Simulation summary

Formula	Symmetry	System	Method	E_f (5 nm NP, from slabs relaxed by MLIP, not DFT) [eV per atom]
RbGa6Ge	R-3m	-	r2SCAN+rVV10, with faces that a learned potential relaxed and DFT didn't	-0.008
Na₃CoPt₂Sn₃	P-62m	face: (0 0 1)	r2SCAN+rVV10, with faces that a learned potential relaxed and DFT didn't	-0.079
CaSi₂	P6₃/mmc	face: (0 0 1)	r2SCAN, with faces that a learned potential relaxed and DFT didn't	-0.247
CsRu₂Au₂Ga₄	I4/mmm	-	r2SCAN+rVV10, with faces that a learned potential relaxed and DFT didn't	-0.052
Bi₆CuZr₆S₁₉Cl₅	P2₁/m	face: (2 3 0)	r2SCAN+rVV10, with faces that a learned potential relaxed and DFT didn't	-1.139
V6CrHg2	I4/mmm	-	r2SCAN, with faces that a learned potential relaxed and DFT didn't	0.296
Fe₂SnSe₅	P2₁/c	-	r2SCAN+rVV10, with faces that a learned potential relaxed and DFT didn't	-0.228
La9C56	C2/m	-	r2SCAN+rVV10, with faces that a learned potential relaxed and DFT didn't	0.001
CsMg₂RhSb₃O₁₁(OH)	P-1	face: (0 0 1)	r2SCAN, with faces that a learned potential relaxed and DFT didn't	-1.694
Na₃CuTe₂	I4₁32	-	r2SCAN+rVV10, with faces that a learned potential relaxed and DFT didn't	-0.687
InP	Pa-3	-	PBEsol, with faces that a learned potential relaxed and DFT didn't	0.045
NaZn₃InTe₅	P2₁3	-	r2SCAN+rVV10, with faces that a learned potential relaxed and DFT didn't	-0.499
Ca4Al6O13	I-43m	-	r2SCAN, with faces that a learned potential relaxed and DFT didn't	-3.105
Er₂Au	Pnma	-	r2SCAN, with faces that a learned potential relaxed and DFT didn't	-0.490
V28O43	P2	-	r2SCAN, with faces that a learned potential relaxed and DFT didn't	-2.522
Y₃Ni₂C₄I	Amm2	-	r2SCAN, with faces that a learned potential relaxed and DFT didn't	-0.408
Sr3SiO5	I4/mcm	face: (0 0 1)	r2SCAN, with faces that a learned potential relaxed and DFT didn't	-3.080
spinel CdIn₂S₄	-	-	r2SCAN+rVV10, with faces that a learned potential relaxed and DFT didn't	-0.695
ZnGa₂SnAs₄	I-42m	-	r2SCAN, with faces that a learned potential relaxed and DFT didn't	-0.184
Ca2NdAg2	P4/mbm	face: (0 0 1)	r2SCAN, with faces that a learned potential relaxed and DFT didn't	-0.036
CsHf2GeTe2	P63/mmc	face: (0 0 1)	r2SCAN+rVV10, with faces that a learned potential relaxed and DFT didn't	-0.836
BaSr₄Be₂TiN₆	P4/nmm	-	PBEsol, with faces that a learned potential relaxed and DFT didn't	-0.911
columbite-type SnO₂	-	-	r2SCAN, with faces that a learned potential relaxed and DFT didn't	-1.681
CsCuTeS3	C2/m	-	r2SCAN+rVV10, with faces that a learned potential relaxed and DFT didn't	-0.430
Hg₃In₂O₆	P6₃/mcm	-	r2SCAN, with faces that a learned potential relaxed and DFT didn't	-0.863
RbAl3Sn2As6	I-4m2	-	r2SCAN+rVV10, with faces that a learned potential relaxed and DFT didn't	-0.270
Sb₂Te₃	Pmma	-	r2SCAN+rVV10, with faces that a learned potential relaxed and DFT didn't	-0.008
Sc3Ge2Te	Pmmn	-	r2SCAN+rVV10, with faces that a learned potential relaxed and DFT didn't	-0.936
Sr3Cu2F12	Ia-3d	-	r2SCAN, with faces that a learned potential relaxed and DFT didn't	-2.949
orthorhombic GdCrO₃	-	-	BEEF-vdW, with faces that a learned potential relaxed and DFT didn't	-2.640
Sc₁₃Ge₁₆	Cmcm	-	r2SCAN, with faces that a learned potential relaxed and DFT didn't	-0.598
ZnGa₂GeAs₄	P-42c	-	r2SCAN+rVV10, with faces that a learned potential relaxed and DFT didn't	-0.155